Within r²SCAN+rVV10, C2H6 adsorbed on hydroxylated wurtzite ZnO(10-10), with 3.0 terminal OH, 3.0 bridging OH and 3.0 H2O per nm² (coverage 0.75 per nm², intact) is found to have a shortest nonbonded distance from adsorbate H to surface Zn of 2.91 Å, a largest change in C-H bond length on adsorption of 0.002 Å and a largest change in C-C bond length on adsorption of 0.000 Å.